Calculated properties

Q: What does the DFT code (rVV10) give for SiO2 with the LAU topology and 0 CH2 bridges?
A: The bulk modulus B is 37.7 GPa, the ε(0) is 3.37 and the host–guest binding energy for H2O is 35.0 kJ mol⁻¹.